DFT (PBEsol) predicts that a substitutional lead impurity at the silver site (Pb_Ag) in AgCuAsO4 (I-4, tetragonal) (on 1 of 4 sublattice sites) has a total magnetic moment per cell of 3 μ_B and a highest spin moment of any atom of 0.466 μ_B.
DFT (PBEsol) predicts that InGa4PAs4 (R3m, rhombohedral) (remark: without LO-TO splitting) has a highest phonon wavenumber at q = 0 (without LO–TO splitting) of 353 cm^-1.
r²SCAN+SOC gives the Rb2CuAuCl2Br4(100) surface (I4/mmm, tetragonal) (thickness t = 3.7 Å) (remark: doubtful: it includes the strain energy of another functional's geometry) a surface formation energy of 0.18 J/m².
DFT (PBEsol) gives the (11-20) surface of Ta2CN (P3m1) (8.1 Å film) a surface formation energy of 1.84 J/m².
DFT (r2SCAN) gives Ag4Cu (Cmcm) a cell parameter a of 4.006 angstrom, a unit cell dimension b of 20.01 angstrom, a c lattice constant of 4.036 angstrom, a mass per unit volume of 10.16 g/cm3, an average distance from each atom to its closest neighbor of 2.773 angstrom and a smallest interatomic separation of 2.694 angstrom.
hybrid DFT (HSE06) predicts that a neutral calcium vacancy (V_Ca) in BaCaTa2O6 (P4/mmm, tetragonal) (calculated in a cell of 40 atoms) has a N(E) within ~0.4 eV of EF of 0.194 states/eV per atom.
RPA@PBEsol gives Ti3Ni (P6_3/mmc, hexagonal) (remark: doubtful: it includes the strain energy of another functional's geometry) a heat of formation of -0.04 eV/atom.
DFT (r2SCAN) predicts that the Pd4Cu3In2(010) surface (C2/m, monoclinic) (thickness t = 4.0 Å) has a workfunction of 4.70 eV.
DFT (r2SCAN) gives a neutral molybdenum vacancy (V_Mo) in W7Mo (Im-3m, cubic) (calculated in a cell of 32 atoms) a N(E) within ~0.4 eV of EF of 0.441 states/eV per atom.
HSE12s gives the (110) surface of MgAu2Bi (P4/mmm) (7.3 Å film) a workfunction of 4.16 eV.
hybrid DFT (HSE06) gives Al5PAsSb3 (Imm2, orthorhombic) a heat of formation of -0.40 eV/atom.
HISS gives the La4Zn3Ga(11-20) surface (R-3m, rhombohedral) (thickness t = 5.2 Å) (remark: doubtful: it includes the strain energy of another functional's geometry) a surface formation energy of 0.89 J/m².